DFT results

We ran DFT-r2SCAN on Co diffusion along the Σ7 (0001) twist grain boundary in hcp Ru (remark: this method missed its lab check) and found that its energy penalty for substitutional occupancy by Co relative to its most stable state there is 0.00 eV and its energy of the Co_Ru–V_Ru pair relative to the most stable Co state there is 1.85 eV.